First-principles data

Task: estimate the RPBE//rev-vdW-DF2 result for H loss from SiH₄* to give SiH₃* and H* on the Si-terminated (112) facet of tetragonal-phase WSi₂ already carrying 16.9 F adatoms per nm² (1.24 nm² cell) (remark: the surface itself rearranges; the layer rearranges into a lower form than its reference; the layer rearranges into a higher form than its reference, and a lower one may exist; the layer has a lower arrangement that the search missed; may include a further rebuilding of the surface).
Answer: reverse activation barrier from the separately adsorbed products 1.52 eV

Q: What does r²SCAN+rVV10//rev-vdW-DF2 give for the step HCOOH* + F* → HCOO* + HF* on Ir(211) with a preadsorbed F coverage of 12.8 nm⁻² (1.09 nm² cell) (remark: the same calculation in rev-vdW-DF2 missed its lab check on clean surfaces' barriers; the layer rearranges into a higher form than its reference, and a lower one may exist; an adsorbed state may be short-lived)?
A: The reverse activation barrier from the separately adsorbed products is 1.06 eV.